Calculated properties

bare Ru(0001) as against amorphous HfO$_2$ with 6.7 × 10¹⁴ OH/cm², initial uptake of bis(2,4-dimethylpentadienyl)ruthenium with no inhibitor, precursor gas at 10 Pa; transition-state theory on r2SCAN+rVV10 (no better than guessing on published processes) (remark: this method missed its lab check on sticking probabilities; first steps on ideal surfaces, not a film's selectivity; one patch of a glass that a learned potential made; this approach missed its lab check on selectivity; uptake on HfO2 is rough; uptake on Ru(0001) may be too high); log10 of the ratio of the uptake rate on Ru(0001) to that on HfO$_2$ at 250 °C 6.3; log10 of the ratio of the uptake rate on Ru(0001) to that on HfO$_2$ at 350 °C 6.1
layered hexagonal (held flat) Al0.75Sc0.25N with La on 8.33% of the cation sites, clamped to the wurtzite phase's (0001) plane at +3% biaxial strain, one quasi-random Al32Sc12La4N48 cell; r2SCAN+rVV10; unit-cell volume per cation site 22.53 Å^3; c/a 1.335; σ$_∥$ (mean in-plane stress, tensile positive) -9.1 GPa
Cu [Fm$\bar{3}$m, #225], substitutional-interstitial Rh-C pair (Rh on the Cu site), separated by 1.87 Å, 4 host atoms adjacent to both, 5 Cu around C, 108-site supercell; r2SCAN; shortest carbon-copper distance 1.90 Å
free-standing ZrO$_2$ slab (parent phase: polar orthorhombic Pca21, orientation: (101), cation layers: 12), P along [001], double-sided H$_2$O adsorption (3 per face) with 1 H⁺ removed at P+ and re-adsorbed at P−, all per 37 Å² cell; r2SCAN on r2SCAN+rVV10 geometries (remark: not checked against measurements; sensitive to the arrangement of H); difference in vacuum energy level, positively poled face minus negatively poled face 0.14 eV